Calculations on SnZrO<sub>4</sub>(001) [C2/c, No. 15] (slab thickness = 3.8 Å) with LDA yield an ionization energy of 7.21 eV.